Computed values

The reaction O-HfCl2(OH)* + H2O → O-HfCl(OH)2* + HCl (co-reactant's ligand exchange; following O-H* + HfCl4 → O-HfCl3* + HCl and then O-HfCl3* + H2O → O-HfCl2(OH)* + HCl; the grafted Hf is bonded to one O and one OH of the surface) on α-cristobalite SiO2(101) with 4.9 single silanols per nm² (1.63 nm² cell) was studied in transition-state theory on HSE06-D3(BJ)//r²SCAN+rVV10 (remark: r2SCAN+rVV10 missed its lab check on barriers; the products lie above the transition state), where its log10 of the rate of crossing the barrier in s⁻¹ (from the gas at 1 Torr, per free site, 100 °C) equals 0.9, its log10 of the rate of crossing the barrier in s⁻¹ (from the gas at 1 Torr, per free site, 200 °C) equals 1.3, its log10 of the rate of crossing the barrier in s⁻¹ (from the gas at 1 Torr, per free site, 300 °C) equals 1.5, its log10 of the rate of crossing the barrier in s⁻¹ (from the gas at 1 Torr, per free site, 400 °C) equals 1.8, its log10 of the rate constant of crossing the barrier in s⁻¹ (from the adsorbed state, 100 °C) equals 1.3 and its log10 of the rate constant of crossing the barrier in s⁻¹ (from the adsorbed state, 200 °C) equals 4.0.
Within transition-state theory on rev-vdW-DF2//r²SCAN+rVV10, the reaction NH3(g) + H* → NH2* + H2(g) (exchange with a surface group; the molecule's H atom bonds to the surface group's H atom, and the rest of the molecule stays on the surface) at a surface Ga atom on otherwise clean (10-10)-oriented GaN surface (lateral cell area of 1.32 nm²) (remark: not checked against measurements) is found to have a log10 of the rate of crossing the barrier in s⁻¹ (from the gas at 1 Torr, per free site, 700 °C) of 2.3, a log10 of the rate of crossing the barrier in s⁻¹ (from the gas at 1 Torr, per free site, 900 °C) of 2.6, a log10 of the rate of crossing the barrier in s⁻¹ (from the gas at 1 Torr, per free site, 1100 °C) of 2.8, a log10 of the rate constant of crossing the barrier in s⁻¹ (from the adsorbed state, 700 °C) of 5.6, a log10 of the rate constant of crossing the barrier in s⁻¹ (from the adsorbed state, 900 °C) of 7.2 and a log10 of the rate constant of crossing the barrier in s⁻¹ (from the adsorbed state, 1100 °C) of 8.2.
Within transition-state theory on RPBE//r²SCAN+rVV10, the etch step (*Si)2(*SiF)GeF + HF(g) → (*Si)2GeF2 + *SiHF (HF breaking the Ge-Si dimer bond) on F-terminated Si0.5Ge0.5(100)-(2×1) surface with one F per dimer atom (four-coordinate germanium site, initial bond distances 1.74 Å to fluorine and 2.40, 2.41 and 2.46 Å to silicon, 1.22 nm² cell) (remark: r2SCAN+rVV10 missed its lab check on barriers; one random arrangement of the alloy) is found to have a log10 of the rate of crossing the barrier in s⁻¹ (from the gas at 1 Torr, per free site, 25 °C) of -21.1, a log10 of the rate of crossing the barrier in s⁻¹ (from the gas at 1 Torr, per free site, 250 °C) of -10.7 and a log10 of the rate of crossing the barrier in s⁻¹ (from the gas at 1 Torr, per free site, 600 °C) of -5.1.
The etch step (*Ge)(*Si)(*SiF)SiF + HF(g) → (*Ge)(*Si)SiF2 + *SiHF (HF breaking the Si-Si dimer bond; Ge in place of one of the site's Si neighbours) on Si(100)-(2×1) passivated with one F per dimer atom (two per dimer) (A = 1.18 nm² per surface cell) was studied in transition-state theory on RPBE//r²SCAN+rVV10 (remark: r2SCAN+rVV10 missed its lab check on barriers), where its log10 of the rate of crossing the barrier in s⁻¹ (from the gas at 1 Torr, per free site, 25 °C) equals -21.8, its log10 of the rate of crossing the barrier in s⁻¹ (from the gas at 1 Torr, per free site, 250 °C) equals -11.1 and its log10 of the rate of crossing the barrier in s⁻¹ (from the gas at 1 Torr, per free site, 600 °C) equals -5.3.
The reaction PH3(g) → PH2* + H* (dissociative adsorption) at the two atoms of one dimer (bare Si and bare Si) on clean Si0.25Ge0.75(001)-(2×1) surface (lateral cell area of 2.51 nm²) was studied in transition-state theory on rev-vdW-DF2//r²SCAN+rVV10 (remark: r2SCAN+rVV10 missed its lab check on barriers; one random arrangement of the alloy), where its log10 of the rate of crossing the barrier in s⁻¹ (from the gas at 1 Torr, per free site, 400 °C) equals 4.5, its log10 of the rate of crossing the barrier in s⁻¹ (from the gas at 1 Torr, per free site, 500 °C) equals 4.3, its log10 of the rate constant of crossing the barrier in s⁻¹ (from the adsorbed state, 300 °C) equals 6.5, its log10 of the rate constant of crossing the barrier in s⁻¹ (from the adsorbed state, 400 °C) equals 7.4 and its log10 of the rate constant of crossing the barrier in s⁻¹ (from the adsorbed state, 500 °C) equals 8.0.
Within transition-state theory on HSE06-D3(BJ)//r²SCAN+rVV10, the reaction SiH2Cl2(g) → SiH2Cl* + Cl* (dissociative adsorption; SiH2Cl goes to the P atom and Cl to the Si atom) at the two atoms of one dimer (bare Si and bare P) on otherwise H-terminated Si(001)-(2×1) (lateral cell area of 2.36 nm²) (remark: r2SCAN+rVV10 missed its lab check on barriers; a barrierless path may exist; its electronic state is in doubt) is found to have a log10 of the rate of crossing the barrier in s⁻¹ (from the gas at 1 Torr, per free site, 400 °C) of -2.6, a log10 of the rate of crossing the barrier in s⁻¹ (from the gas at 1 Torr, per free site, 600 °C) of -1.6, a log10 of the rate of crossing the barrier in s⁻¹ (from the gas at 1 Torr, per free site, 800 °C) of -0.9, a log10 of the rate of crossing the barrier in s⁻¹ (from the gas at 1 Torr, per free site, 1000 °C) of -0.4, a log10 of the rate constant of crossing the barrier in s⁻¹ (from the adsorbed state, 400 °C) of 4.9 and a log10 of the rate constant of crossing the barrier in s⁻¹ (from the adsorbed state, 600 °C) of 6.6.
The etch step (*Ge)2(*GeCl)GeCl + H2O(g) → (*Ge)2GeCl(OH) + *GeHCl (H2O breaking the Ge-Ge dimer bond) on Ge(100)(2×1) with two Cl atoms per dimer (one on each Ge) (1.28 nm² slab model) was studied in transition-state theory on r²SCAN+rVV10 (remark: this method missed its lab check on barriers), where its log10 of the rate of crossing the barrier in s⁻¹ (from the gas at 1 Torr, per free site, 25 °C) equals -11.4, its log10 of the rate of crossing the barrier in s⁻¹ (from the gas at 1 Torr, per free site, 250 °C) equals -5.8, its log10 of the rate of crossing the barrier in s⁻¹ (from the gas at 1 Torr, per free site, 600 °C) equals -2.6, its log10 of the rate constant of crossing the barrier in s⁻¹ (from the adsorbed state, 25 °C) equals -7.4, its log10 of the rate constant of crossing the barrier in s⁻¹ (from the adsorbed state, 250 °C) equals 0.8 and its log10 of the rate constant of crossing the barrier in s⁻¹ (from the adsorbed state, 600 °C) equals 5.1.
The etch step CCl4(g) → CCl3 (near the surface, with no covalent bond to it) + Cl (on 1 Ti), where the CCl3 is held as a cation (CCl4 breaking its C-Cl bond) on unmodified anatase TiO2(101) (A = 1.16 nm² per surface cell) was studied in transition-state theory on rev-vdW-DF2//r²SCAN+rVV10 (remark: not checked against measurements; the saddle may be that of another motion), where its log10 of the rate of crossing the barrier in s⁻¹ (from the gas at 1 Torr, per free site, 25 °C) equals -11.6, its log10 of the rate of crossing the barrier in s⁻¹ (from the gas at 1 Torr, per free site, 250 °C) equals -5.7, its log10 of the rate of crossing the barrier in s⁻¹ (from the gas at 1 Torr, per free site, 600 °C) equals -2.3, its log10 of the rate constant of crossing the barrier in s⁻¹ (from the adsorbed state, 25 °C) equals -7.5, its log10 of the rate constant of crossing the barrier in s⁻¹ (from the adsorbed state, 250 °C) equals 1.4 and its log10 of the rate constant of crossing the barrier in s⁻¹ (from the adsorbed state, 600 °C) equals 6.1.
Within transition-state theory on rev-vdW-DF2//r²SCAN+rVV10, the ligand transfer F* + AlH(CH3)2 → H* + AlF(CH3)2, which hands H to a top Hf atom (originally bonded to 5 F and 3 O) on fluorinated m-HfO2(-111) with 18.3 F/nm² (A = 1.31 nm² per surface cell) (remark: r2SCAN+rVV10 missed its lab check on barriers; a lower path may exist; other bonds change too; the products lie above the transition state; the starting site has a lower form; the surface is metastable, as it has a lower form) is found to have a log10 of the rate of crossing the barrier in s⁻¹ (from the gas at 1 Torr, per free site, 350 °C) of 2.8, a log10 of the rate constant of crossing the barrier in s⁻¹ (from the adsorbed state, 150 °C) of 0.6, a log10 of the rate constant of crossing the barrier in s⁻¹ (from the adsorbed state, 250 °C) of 3.0 and a log10 of the rate constant of crossing the barrier in s⁻¹ (from the adsorbed state, 350 °C) of 4.5.
The reaction SiH2(g) + H* → SiH3* (insertion in a surface bond) at a surface C atom at a step's edge on H-covered 4H-SiC(0001) with bilayer steps (2.62 nm² cell) was studied in transition-state theory on rev-vdW-DF2//r²SCAN+rVV10 (remark: not checked against measurements; a barrierless path may exist; a structure isn't fully relaxed), where its log10 of the rate of crossing the barrier in s⁻¹ (from the gas at 1 Torr, per free site, 1100 °C) equals 1.2, its log10 of the rate of crossing the barrier in s⁻¹ (from the gas at 1 Torr, per free site, 1350 °C) equals 1.5 and its log10 of the rate of crossing the barrier in s⁻¹ (from the gas at 1 Torr, per free site, 1600 °C) equals 1.8.
The reaction SiCl2(g) + Cl* → SiCl3* (insertion in a surface bond) at a surface Si atom on Cl-passivated Si0.75Ge0.25(001)-(2×1) strained to the Si lattice constant (−1.0%) (lateral cell area of 2.36 nm²) was studied in transition-state theory on rev-vdW-DF2//r²SCAN+rVV10 (remark: not checked against measurements; one random arrangement of the alloy), where its log10 of the rate of crossing the barrier in s⁻¹ (from the gas at 1 Torr, per free site, 400 °C) equals -0.2, its log10 of the rate of crossing the barrier in s⁻¹ (from the gas at 1 Torr, per free site, 600 °C) equals 0.2, its log10 of the rate of crossing the barrier in s⁻¹ (from the gas at 1 Torr, per free site, 800 °C) equals 0.5, its log10 of the rate of crossing the barrier in s⁻¹ (from the gas at 1 Torr, per free site, 1000 °C) equals 0.7, its log10 of the rate constant of crossing the barrier in s⁻¹ (from the adsorbed state, 400 °C) equals 9.0 and its log10 of the rate constant of crossing the barrier in s⁻¹ (from the adsorbed state, 600 °C) equals 9.6.
The reaction N-MoCl4* + NH3 → N-MoCl3(NH2)* + HCl (co-reactant's ligand exchange; following N-H* + MoCl5 → N-MoCl4* + HCl; the grafted Mo is bonded to one N of the surface; one surface proton has also moved) on β-Si3N4(0001) substrate with reactive-site densities of 6.0 NH2/nm² and 6.0 NH/nm² (lateral cell area of 1.50 nm²) was studied in transition-state theory on r²SCAN+rVV10 (remark: this method missed its lab check on barriers; the products lie above the transition state), where its log10 of the rate of crossing the barrier in s⁻¹ (from the gas at 1 Torr, per free site, 200 °C) equals -1.4, its log10 of the rate of crossing the barrier in s⁻¹ (from the gas at 1 Torr, per free site, 300 °C) equals -0.5, its log10 of the rate of crossing the barrier in s⁻¹ (from the gas at 1 Torr, per free site, 400 °C) equals 0.1, its log10 of the rate constant of crossing the barrier in s⁻¹ (from the adsorbed state, 100 °C) equals -3.2, its log10 of the rate constant of crossing the barrier in s⁻¹ (from the adsorbed state, 200 °C) equals 0.3 and its log10 of the rate constant of crossing the barrier in s⁻¹ (from the adsorbed state, 300 °C) equals 2.6.
Within transition-state theory on RPBE//r²SCAN+rVV10, the reaction PH3(g) + CH3* → PH2* + CH4(g) (exchange with a surface group; the molecule's H atom bonds to the surface group's C atom, and the rest of the molecule stays on the surface) at a surface Ga atom on otherwise clean GaAs(001)-c(4×4)α (a neighbouring As bears H, the dimer is the middle one of its block, 1.28 nm² cell) (remark: not checked against measurements) is found to have a log10 of the rate of crossing the barrier in s⁻¹ (from the gas at 1 Torr, per free site, 400 °C) of -8.2, a log10 of the rate of crossing the barrier in s⁻¹ (from the gas at 1 Torr, per free site, 550 °C) of -6.2 and a log10 of the rate of crossing the barrier in s⁻¹ (from the gas at 1 Torr, per free site, 700 °C) of -4.9.
Within transition-state theory on HSE06-D3(BJ)//r²SCAN+rVV10, the etch step *AlF + HCl(g) → *AlF-Cl + H (on 1 O) (HCl splitting its H-Cl bond) on a-Al2O3 with a surface fluorine concentration of 7.2 at./nm² (at a site with one Al that starts bonded to F at 1.78, O at 1.80, O at 1.88, O at 1.88 and O at 1.88 Å, 1.11 nm² cell) (remark: not checked against measurements; a lower path may exist; a surface atom is also pulled from its site; one patch of a glass that a learned potential made; one site of one small amorphous model; the surface is metastable, as it has a lower form) is found to have a log10 of the rate of crossing the barrier in s⁻¹ (from the gas at 1 Torr, per free site, 250 °C) of 4.8, a log10 of the rate of crossing the barrier in s⁻¹ (from the gas at 1 Torr, per free site, 600 °C) of 4.1, a log10 of the rate constant of crossing the barrier in s⁻¹ (from the adsorbed state, 25 °C) of 6.1, a log10 of the rate constant of crossing the barrier in s⁻¹ (from the adsorbed state, 250 °C) of 9.1 and a log10 of the rate constant of crossing the barrier in s⁻¹ (from the adsorbed state, 600 °C) of 10.6.
The ligand transfer F* + CCl4 → Cl* + CFCl3, which hands Cl to a top Zr atom (originally bonded to 6 F) on ZrF4(100) in the β phase (A = 1.54 nm² per surface cell) was studied in transition-state theory on RPBE//r²SCAN+rVV10 (remark: r2SCAN+rVV10 missed its lab check on barriers), where its log10 of the rate of crossing the barrier in s⁻¹ (from the gas at 1 Torr, per free site, 150 °C) equals -15.5, its log10 of the rate of crossing the barrier in s⁻¹ (from the gas at 1 Torr, per free site, 250 °C) equals -12.2 and its log10 of the rate of crossing the barrier in s⁻¹ (from the gas at 1 Torr, per free site, 350 °C) equals -10.0.